Simulation summary

With WC, we obtain for BiInSb2Se6 (Imm2, #44) a formation energy of -0.20 eV/atom.
Calculations on AgPt5 (C2/m, #12) with HSE yield a formation energy of -0.01 eV/atom.
Calculations on Rb3Ag2AuCl6 (C2/m) with DFT-LDA (remark: doubtful: it includes the strain energy of another functional's geometry) yield a formation energy of -1.16 eV/atom.
Calculations on K2PtP2 (Cmcm, #63) with MACE-MPA-0+D3(BJ) (machine-learned potential) (remark: doubtful: it relaxed to a cell whose proportions differ from the given one's by over 8%) yield a formation energy of -0.51 eV/atom.
Calculations on Ir3Ge (I4/mcm, #140) with vdW-DF3-opt2 yield a formation energy of -0.06 eV/atom.
With OFR2, we obtain for Sr2Mg2Au2Si3Ge (C2, #5) a formation energy of -0.52 eV/atom.
With DFT-LDA, we obtain for PbCd2Hg2Se5 (I-4m2) a formation energy of -0.32 eV/atom.
With rMS-RPBEl, we obtain for niobium monoselenide (P63/mmc, #194) a formation energy of -0.51 eV/atom.